First-principles data

Q: What does HISS give for MoAl in Cm, no. 8 (lattice parameters set to VAl values)?
A: The calculated band gap is 0.0 eV.

Task: estimate the r2SCAN meta-GGA result for ordered In₀.₂₅Ga₀.₂₅Al₀.₅P in P-42m, no. 111.
Answer: calculated band gap 1.9 eV

Task: estimate the rVV10 result for InSbTe₃ in R3m, no. 160.
Answer: calculated band gap 0.0 eV

Task: estimate the HSE12s result for WSi in P213.
Answer: calculated band gap 0.0 eV